DD-PBE0 on HSE06 geometries gives a Rh substitutional on Ge (Rh_Ge) in rutile GeO₂ (P4₂/mnm, #136) (charge 0, spin 1/2, about D2h symmetry, nucleus: Ge with 6 O at 1.86 to 1.91 Å, 3.45 Å from the atom with the most spin, mean of 4 alike) a nuclear quadrupole coupling constant CQ of ⁷³Ge of 17.6 MHz and a spin-up minus spin-down electron count in the atom's Voronoi cell of -0.001 electrons.

DD-PBE0 on HSE06 geometries gives a defect pair of a Ge substitutional on Y and a vacancy on the O sublattice (Ge_Y–V_O) in cubic Y₂O₃ (charge 0, spin 1/2, on the Y site with 6 O at a mean 2.28 Å, about C1 symmetry, nucleus: Ge with 2 O at 1.92 Å, part of the defect and with the most spin) (remark: this charge is never the stable one) a nuclear quadrupole coupling constant CQ of ⁷³Ge of 33.7 MHz and a spin-up minus spin-down electron count in the atom's Voronoi cell of 0.390 electrons.